First-principles data

- TaSiC2 [R3m], (11-20) surface, 4.8 Å film: LDA electronic DOS in a window of about ±0.2 eV centered on the Fermi energy 0.317 states/eV per atom
- ordered CsI$_{0.5}$Br$_{0.5}$ [P4/mmm], Te dopant on a Br site (Te$_{\mathrm{Br}}$), 1 in 8: PBE cell spin magnetic moment 1 μB, largest on-site spin moment 0.978 μB